First-principles data

| crystal | system | method | remark | harmonic wavenumber [cm-1] |
|---|---|---|---|---|
| α-cristobalite SiO2(101) with 4.9 single silanols per nm² | band of the O-H stretch of OH bonded to Hf (one mode per cell) at the reacting site after the step Hf-O-H* + Hf(NMe2)4 → Hf-O-Hf(NMe2)3* + HNMe2 (earlier: HfCl4 binds at O-H and loses Cl as HCl, then H2O replaces the grafted group's Cl with OH, releasing HCl (three times)), 1.6 nm² cell | rev-vdW-DF2 | such values missed their lab check in r2SCAN+rVV10; the product may have lower forms | 3737 |